| Compound | Symmetry | Case | Functional | Remark | Result |
|---|---|---|---|---|---|
| Y4BiTe3 | Cmmm | neutral Bi vacancy, 32-atom cell | DFT (r2SCAN) | - | mean outward shift of the defect site's first shell of neighbours -0.395 Å; largest shift of a host atom 0.492 Å |
| Ag2HgSiS2Se2 | C2 | - | hybrid DFT (HSE06) | - | theoretical widest gap near the Fermi level 1.229 eV; theoretical gap between filled and empty levels 1.229 eV |
| KTe | P63/mmc | (11-20) slab, 8.3 Å thin film | PET-OMat-S (machine-learned potential) | - | surface energy 0.22 J/m² |
| YNb2Al4 | I4/mmm | neutral Y on the Al site, 28 atoms/cell | OFR2 | doubtful: the average over energy may be far from the value at the Fermi level itself, and can even change the other way | density of states within about 0.4 eV of the Fermi level 0.591 states/eV per atom |
| Mg4La2PtCu | Amm2 | Mn-on-Cu substitution, on 1 of 4 sublattice sites | optB88-vdW | - | density of states within about 0.4 eV of the Fermi level 0.634 states/eV per atom |
| CuSn4 | P4/nbm | (101) slab, 4.3 Å thin film | N12 | doubtful: it includes the strain energy of another functional's geometry | surface energy 0.47 J/m² |
| W2Pd12InGa | I4/mmm | - | DFT (r2SCAN) | - | formation energy -0.24 eV per atom |
| Mg2ScWO6 | R3 | Li-on-Mg substitution (site 2 of 2), on 1 of 8 sublattice sites | DFT (r2SCAN) | - | density of states within about 0.4 eV of the Fermi level 0.495 states/eV per atom |
| ordered Sn0.1875Ge0.6875Si0.125 | P3m1 | In-on-Sn substitution (site 1 of 3), on 1 of 9 sublattice sites | DFT (r2SCAN) | doubtful: the k-mesh, or the interpolation on it, may be too coarse | mean distance from the doped site to its 4 nearest neighbours 2.575 Å |
| Ag3Hg | Pm-3m | Al-on-Hg substitution, on 1 of 8 sublattice sites | DFT (r2SCAN) | - | density of states within about 0.4 eV of the Fermi level 0.262 states/eV per atom |
| RuCoAl | Cmcm | - | DFT (LDA) | doubtful: it includes the strain energy of another functional's geometry | formation energy -0.17 eV per atom |
| Ta2Nb2Ru | I4/mmm | Ti substituting for Ta, 1 in 10 | MACE-MPA-0 (machine-learned potential) | - | substitution energy -0.17 eV |
| YSeF | P4/nmm | neutral Y vacancy, 24-atom cell, from the pure elements | DFT (LDA) | doubtful: it includes the strain energy of another functional's geometry | formation energy 7.80 eV |
| Ti4Co | I4/m | (100) surface, 7.0 Å film | DFT (LDA) | - | work function 3.56 eV |
| RuCo2PtAl4 | R-3m | neutral Ru-on-Pt antisite, 32-atom cell | DFT (r2SCAN) | - | mean outward shift of the defect site's first shell of neighbours -0.022 Å; largest shift of a host atom 0.055 Å |
| Cu2HgSnS4 | Pmn21 | - | SevenNet-0 (machine-learned potential) | - | volume 21.9 Å³ per atom |